Task: estimate the r2SCAN+U result for Mn3NbO8 in P2.
Answer: ΔHf -2.18 eV/atom

Q: What does r2SCAN give for TaFeCo4 in P3m1?
A: The bulk modulus B is 207 GPa.